DFT results

- NaPSe3(100) surface in No. 2, slab thickness = 11.8 Å: PET-OMat-S+D3(BJ) (machine-learned potential) surface energy 0.25 J/m²
- Ag3Te(0001) surface in No. 194, slab thickness = 9.5 Å: AM05 (remark: doubtful: it includes the strain energy of another functional's geometry) surface energy 0.69 J/m²